Within DFT (r2SCAN), a substitutional Pd impurity at the Li site (PdLi) in RbLiCdS₂ (No. 119) (1 in 5) is found to have a lattice constant a of 4.181 Å, a lattice constant c of 14.03 Å, a mean distance from the doped site to its 4 nearest neighbours of 2.643 Å and a change in volume per atom of 0.543 %.

Rh₂Te (No. 157) was studied in DFT (r2SCAN), where its lattice constant a equals 6.814 Å and its lattice constant c equals 3.740 Å.

FeCo3Pd2 (P3m1) was studied in DFT (PBEsol), where its lattice constant a equals 2.606 Å, its lattice constant c equals 12.40 Å, its density equals 10.14 g/cm³, its mean distance to the nearest neighbour equals 2.478 Å and its shortest distance between two atoms equals 2.387 Å.

CrRh2Sn (P4/mmm) was studied in DFT (PBEsol), where its lattice constant a equals 4.101 Å and its lattice constant c equals 3.559 Å.

Within DFT (r2SCAN), Pt₆Cu₂Zn (No. 69) is found to have a lattice constant a of 3.890 Å, a lattice constant b of 11.26 Å, a lattice constant c of 11.69 Å, a density of 17.69 g/cm³, a mean distance to the nearest neighbour of 2.633 Å and a mean distance from Cu to its 12 nearest neighbours of 2.679 Å.

Co₄Al₅Si (No. 12) was studied in DFT (r2SCAN), where its lattice constant a equals 12.01 Å, its lattice constant b equals 3.962 Å, its lattice constant c equals 5.465 Å, its density equals 5.095 g/cm³, its mean distance to the nearest neighbour equals 2.366 Å and its β of the conventional cell equals 91.26 °.

Within DFT (r2SCAN), Se substituting for O (site 1 of 2) in CaNi4O8 (R-3m) (1 in 16) is found to have a lattice constant a of 5.735 Å, a lattice constant c of 16.50 Å, a mean distance from the doped site to its 3 nearest neighbours of 2.315 Å and a change in volume per atom of 1.621 %.

Within DFT (r2SCAN), Pd substituting for Si in Hf3Si2 (P4/mbm) (12.5% Pd) is found to have a lattice constant a of 7.041 Å, a lattice constant c of 3.664 Å, a mean distance from the doped site to its 9 nearest neighbours of 2.778 Å and a change in volume per atom of 1.263 %.

Within DFT (r2SCAN), a substitutional Sb impurity at the Mg site (SbMg) (site 1 of 2) in Mg₂PbMnO₆ (No. 146) (1 in 8) is found to have a lattice constant a of 5.237 Å, a lattice constant c of 14.12 Å, a mean distance from the doped site to its 6 nearest neighbours of 1.981 Å and a change in volume per atom of 4.020 %.

A substitutional Sn impurity at the Al site (SnAl) (site 4 of 4) in Al₂BP₂As (No. 156) (1 in 16) was studied in DFT (r2SCAN), where its lattice constant a equals 3.720 Å, its lattice constant c equals 18.57 Å, its mean distance from the doped site to its 4 nearest neighbours equals 2.510 Å and its change in volume per atom equals 0.890 %.

Sn substituting for Ga (site 3 of 3) in Sr2IrPt3Ga4 (C222) (1 in 12) was studied in DFT (r2SCAN), where its lattice constant a equals 6.120 Å, its lattice constant b equals 6.125 Å, its lattice constant c equals 10.53 Å, its mean distance from the doped site to its 5 nearest neighbours equals 2.645 Å and its change in volume per atom equals 1.577 %.

Mg₂Rh₂Al (No. 127) was studied in DFT (r2SCAN), where its lattice constant a equals 6.300 Å and its lattice constant c equals 4.125 Å.